Calculated properties

InAs system at a strain level of +2 percent
functional: VASP (HSE06, coarse mesh)
log10 of the direct hhe Auger coefficient: -25.94 cm⁶/s
valley offset ΔE from Γ to the lower of X and L: 1.20 eV